Calculated properties

r²SCAN gives interstitial N in wurtzite AlN in P63mc (charge -3, Cs symmetry, local vibrational mode: the only one found about its light atoms, mainly a stretch of Al-N) a vibrational frequency in the harmonic approximation of 971 1/cm and a harmonic vibrational frequency with the defect's ¹⁴N replaced by ¹⁵N of 963 1/cm.

r2SCAN+rVV10//rev-vdW-DF2 predicts that the reaction CH3OH* → CH2OH* + H* on Ru(0001) precovered with 5.9 C2H5 per nm² (1.02 nm² cell) (remark: the same calculation in rev-vdW-DF2 missed its lab check on clean surfaces' barriers; the barrier may be too high, as the path starts above the reactants' lowest state; it binds differently on the clean surface) has an ETS(covered) − ETS(clean), both relative to the gas phase of 1.04 eV.

LDA + Kubo-Greenwood on PBEsol geometries predicts that randomly placed Mo atoms on Sc sites in cubic Al3 Sc1 in Pm-3m, cubic (5.8 per 100 lattice sites, or 23% of the Sc sites, atoms at rest, averaged over directions) has an electrical resistivity in the T → 0 limit of 77.7 μΩ cm and a residual resistivity per unit defect concentration of 13 μΩ cm per % of sites.

HSE06 on r2SCAN+rVV10 geometries gives rock salt Al0.67Sc0.33N with Zn on 2.08% of the cation sites and O on 2.08% of the anion sites (stress-free, one quasi-random Al31Sc16ZnN47O cell) (remark: not checked against measurements) an E_VBM − E_VBM(wurtzite), aligned at the anions of 0.92 eV and a CBO with respect to the wurtzite phase (anion-aligned, positive if higher than in wurtzite) of -0.87 eV.

r2SCAN+rVV10 with HSE06 band edges predicts that interstitial Pt in As2Se3 in C2/m (remark: a lower state may be missing; spin-orbit coupling matters here, and is left out; less sure for a partly filled d or f shell; this method missed its lab check) has a transition level (0/+2) above Ev of 0.39 eV, a transition level (0/+2) below Ec of 0.67 eV, a transition level (-2/0) above Ev of 0.58 eV and a transition level (-2/0) below Ec of 0.48 eV.

harmonic transition-state theory on r2SCAN+rVV10//rev-vdW-DF2 predicts that the reaction AlCpI2* → AlCpI* + I* on Al/Co-terminated CoAl(110) (remark: the same calculation in rev-vdW-DF2 missed its lab check on barriers; close to its periodic image, so may depend on the cell's size; the slab's lower magnetic state isn't used) has a log10 of the fraction of gas-phase collisions with the surface that lead to reaction at 300 °C of 0.0.

PBEsol gives the band of the symmetric C-H stretch of CH2 bonded to C and O (the lower in wavenumber of 2 such; one mode per cell) at the reacting site after the step O-HfCl3* + glycol → O-HfCl2(OCH2CH2OH)* + HCl (earlier: HfCl4 binds at O-H and loses Cl as HCl) on α-cristobalite SiO2(101) with 4.9 single silanols per nm² (1.6 nm² cell) (remark: such values missed their lab check in r2SCAN+rVV10; another conformer than in r2SCAN+rVV10; the product may have lower forms) a vibrational frequency in the harmonic approximation of 2932 1/cm.

rev-vdW-DF2 gives the band of the O-H stretch of weakly hydrogen-bonded OH bonded to Si (one mode per cell) on amorphous Si2N2O with 1.7 NH2, 3.4 OH and 3.4 NH per nm² (1.2 nm² cell) (remark: one small patch, and a learned potential made the glass) an average interatomic distance in the bonds that stretch of 0.978 Å.

G0W0@ωB97X-D3(BJ)//ωB97X-D3(BJ) predicts that gaseous SnF4(SMe2) (name: (dimethyl sulfide)tetrafluorotin) (remark: not checked against measurements) has an electron binding energy of occupied level 2, numbered downward from the highest with degenerate levels taken together of 13.1 eV, an electron binding energy of occupied level 3, numbered downward from the highest with degenerate levels taken together of 14.0 eV, an electron binding energy of occupied level 4, numbered downward from the highest with degenerate levels taken together of 14.4 eV, an electron binding energy of occupied level 5, numbered downward from the highest with degenerate levels taken together of 14.5 eV, an electron binding energy of occupied level 6, numbered downward from the highest with degenerate levels taken together of 14.6 eV and an electron binding energy of occupied level 7, numbered downward from the highest with degenerate levels taken together of 15.4 eV.

r²SCAN predicts that a Zn atom (bonded to 4 O; 3.96 Å from the defect) at an O vacancy (charge +2; the missing O was bonded to 4 In; nearest metals In at 1.7 Å, In at 2.5 Å, In at 2.7 Å, In at 2.7 Å and Zn at 3.5 Å) in a-InZnO (In:Zn = 1:1) (remark: not checked against measurements; a learned potential made the glass; the structure isn't a minimum in HSE06; without the cell's charged background, about 0.2 eV higher per unit of positive charge; with the core hole its sign may differ) has a Zn 1s binding energy shift without final-state effects, relative to the Zn average in the defect-free film of 0.39 eV and an initial-state contribution to the Zn 1s binding energy shift, referenced to the same atom with no defect present of 0.24 eV.

LDA predicts that layered hexagonal GaN co-doped with 12.5 cat% Li and 25 cat% Zr, held flat (stress-free, one quasi-random Ga30Zr12Li6N48 cell) (remark: not checked against measurements) has a cell parameter a of 3.428 Å and a lattice constant c of 4.554 Å.

HSE06 ΔSCF on r2SCAN geometries gives a Ga atom (neighbours O at 1.85, 1.86, 1.93 and 1.94 Å; H at 1.87 Å; nearest metal Zn at 2.86 Å; 1.87 Å from the defect) at interstitial H (charge -1; as H on metal; nearest metals Ga at 1.9 Å, In at 1.9 Å, Ga at 3.0 Å, Ga at 3.2 Å and Ga at 3.3 Å) in a-InGaZnO (In:Ga:Zn = 2:3:1) (remark: not checked against measurements; a learned potential made the glass; usually not the lowest form at this charge; without the cell's charged background, about 0.2 eV higher per unit of positive charge) a Ga 2p BE shift vs. mean Ga BE of the defect-free film of -0.09 eV.